Computed values

Q: What does AM05 give for ordered Rh₇Si₀.₅Ge₀.₅ [Fmm2] (remark: doubtful: it includes the strain energy of another functional's geometry)?
A: The energy of mixing from Rh7Ge and Rh7Si in the Pmm2 structure is -0.323 meV/atom.